According to r²SCAN, an In atom (neighbours O at 2.07, 2.11, 2.25, 2.26, 2.27 and 2.29 Å; nearest metal Zn at 3.09 Å; 3.21 Å from the defect) at interstitial H (charge +1; as a hydroxyl; nearest metals Zn at 2.5 Å, In at 2.6 Å, Ga at 3.0 Å, In at 3.0 Å and In at 3.2 Å) in amorphous InGaZnO4 (a-InGaZnO4) (remark: not checked against measurements; a learned potential made the glass; includes a lasting rearrangement of the glass; without the cell's charged background, about 0.2 eV higher per unit of positive charge; with the core hole its sign may differ) has an initial-state ΔBE(In 1s) vs. the In mean in the defect-free film of 0.03 eV and an initial-state ΔBE(In 1s) vs. the same atom without the defect of -0.35 eV.

According to r²SCAN, an In atom (neighbours O at 2.11, 2.13, 2.15 and 2.19 Å; H at 1.83 Å; nearest metal Ga at 3.09 Å; 1.83 Å from the defect) at an O vacancy holding one H (charge +1; as H on metal; the missing O was bonded to 1 In and 3 Ga; nearest metals Ga at 2.1 Å, Ga at 2.1 Å, In at 2.2 Å, Ga at 2.4 Å and Ga at 3.2 Å) in amorphous indium-gallium oxide (1:2 In:Ga) (remark: not checked against measurements; a learned potential made the glass; without the cell's charged background, about 0.2 eV higher per unit of positive charge; with the core hole its sign may differ) has an initial-state ΔBE(In 1s) vs. the In mean in the defect-free film of 0.38 eV and an initial-state ΔBE(In 1s) vs. the same atom without the defect of 0.06 eV.